HSE06 hybrid DFT gives Fe substituting for Pt in V7Pt in Im-3m (1 in 4) a substitution energy E_sub of 2.3 eV.
r2SCAN meta-GGA gives Hf4Se in I-42d a unit cell dimension a of 8.310 Å, a lattice constant c of 6.130 Å, a ρ_calc of 12.44 g/cm^3, an average nearest-neighbor distance of 2.695 Å and a minimum interatomic distance of 2.695 Å.
r2SCAN meta-GGA predicts that Pb substituting for In in InSbF6 in C2/m (1 in 4) (remark: doubtful: the cells may differ in a second way, such as a distortion that only some of them made, so their differences needn't come from the stated change) has a substitution energy E_sub of 1.9 eV.
mTASK predicts that a neutral Se vacancy (site 3 of 4) in Hg2Zn5Se7 in Imm2 (28-atom cell) has a theoretical largest spacing between adjacent energy levels near the Fermi level of 1.587 eV and a theoretical occupied-unoccupied gap of 1.587 eV.
r2SCAN meta-GGA gives SmRhO3 in Pnma (remark: doubtful: it includes the strain energy of another functional's geometry) a ΔHf of -2.3 eV per atom.
DFT (PBEsol) predicts that a Si-on-C substitution (next to 6 Nb) in TaNb2MoC2 in P3m1 (1 in 8) has a density of electronic states g(E) within roughly 0.4 eV on either side of the Fermi level of 0.430 states/eV per atom.
DFT-LDA predicts that the (001) C54 RuAl2 surface (4.4 Å film) has a workfunction of 4.6 eV.
DFT-LDA predicts that the (010) CaAl2O4 surface in P2_1/m (7.5 Å film) has an electron affinity χ of 1.5 eV.
r2SCAN meta-GGA gives the (100) TiAl5 surface in Cmmm (7.9 Å film) a theoretical Eg of 0.0 eV.
r2SCAN meta-GGA gives an As-on-O substitution in anatase TiO2 in I4_1/amd (1 in 20) a substitution energy E_sub of 7.7 eV.
SOGGA predicts that a Cl-on-O substitution (next to 3 Lu) in La2LuScO6 in P-6m2 (1 in 24) (remark: doubtful: the cell, or its vacuum, may be too small for this result) has a theoretical largest spacing between adjacent energy levels near the Fermi level of 1.755 eV and a theoretical occupied-unoccupied gap of 0.746 eV.
r2SCAN meta-GGA predicts that a Ta-on-Re substitution (site 1 of 2) in Re3MoO12 in Pmmm (1 in 6) (remark: doubtful: two programs disagree under PBEsol) has a substitution energy E_sub of -4.4 eV.